First-principles data

Calculations on FeRu (Pm-3m) (+2% biaxial strain in the (001) plane, other dimensions held) with RPBE yield a magnetization M of 0.00 Bohr magnetons per atom.
With DFT-LDA, we obtain for monoclinic FeCoGa2 (No. 4) a magnetization M of 0.53 Bohr magnetons per atom.